NiCp2 adsorbed on Ru(0001), with a quarter layer of O in hcp hollows (2×2), coverage 0.99 per nm², intact; vdW-DF2 (remark: partly dissociated, with a bond stretched by over 18%); shortest bond length between an Ni atom of the adsorbate and an Ru atom of the surface: 2.51 Å